Simulation summary

formula, space group, case, observed, functional, remark, result
La₂YLuO₆, P2₁/c, "lanthanum-site europium (Eu_La), 1 of 8 replaced", -, DFT (r2SCAN), -, substitution energy E_sub 1.74 eV
La₃GaAl₃, P1̄, "lanthanum-site barium (Ba_La) (14-fold site), 1 of 12 replaced", -, DFT (r2SCAN), "doubtful: the cells may differ in a second way, such as a distortion that only some of them made, so their differences needn't come from the stated change", electronic density of states near the Fermi level (within about 0.4 eV) 0.753 states/eV per atom
HfAs (001), Cmcm, 4.4 Å slab, -, hybrid DFT (HSE06), -, ionization potential (IP) 4.26 eV
SrAl, -, "(112̄0)-cut slab, ~9 Å thick, outermost Al replaced by In", -, hybrid DFT (HSE06), -, electronic density of states near the Fermi level (within about 0.2 eV) 0.813 states/eV per atom
MnFe₃PtNi₃, Imm2, -, -, DFT-PBEsol, -, electronic density of states near the Fermi level (within about 0.2 eV) 1.004 states/eV per atom; spin polarisation near the Fermi level 9.73 %; modulus of rigidity (Hill average) 99.18 GPa; Hill-averaged Young's modulus 253.2 GPa; maximum site-projected spin moment 2.654 μ_B; Voigt-Reuss-Hill Poisson ratio ν_VRH 0.276
cinnabar CdTe, P3₁21, "cadmium-site magnesium (Mg_Cd), 1 of 12 replaced", undoped CdTe (phase not stated): band gap = 1.5 eV (rounded value), HSEsol, -, calculated maximum bandgap in the neighbourhood of the Fermi energy 1.062 eV; calculated E_LUMO − E_HOMO 1.062 eV
Mg₂NiSi (101̄0), P6₃/mmc, 10.6 Å slab, -, DFT-PBEsol, -, vacuum work function 3.53 eV
PbTi₃O₇, P2₁/m, -, -, r²SCAN0, -, median of the optical transition energies 8.621 eV
AgCu₄ (001), P4/nmm, 17.1 Å slab, -, DFT (r2SCAN), doubtful: this method may have relaxed the cell to another structure than the given one, vacuum work function 4.25 eV
Pt9Cu2In, P4/mmm, -, -, MS2, -, electronic density of states near the Fermi level (within about 0.4 eV) 0.820 states/eV per atom
InAg8Te6, P1, close pair, -, hybrid DFT (HSE06), doubtful: it includes the strain energy of another functional's geometry, E_int of the pair (< 0 for attraction) -0.475 eV
IrRh₂Ni₂Al₅, R3m, -, -, hybrid DFT (HSE06), doubtful: it includes the strain energy of another functional's geometry, E_f -1.04 eV/atom